Formula & Symmetry & System & Method & Result \\
\hline
VMo2P3 & R32, No. 155 & - & LAK & electronic DOS in a window of about ±0.4 eV centered on the Fermi energy 0.499 states/eV per atom \\
L12 CrPd3 & - & -1% axial strain in the [001] direction & DFT-r2SCAN & electronic DOS in a window of about ±0.4 eV centered on the Fermi energy 1.105 states/eV per atom; highest phonon frequency at q = 0 for the cell used in the calculation 242.6 cm⁻¹; maximum atom-resolved spin moment 3.567 Bohr magnetons; elastic strain energy 0.435 meV/atom; uniaxial tensile stress (negative in compression) -0.937 GPa \\